First-principles data

Q: What does rev-vdW-DF2 give for WReTe₄ (Pmmn)?
A: The density of states within about 0.4 eV of the Fermi energy is 0.362 states/eV per atom.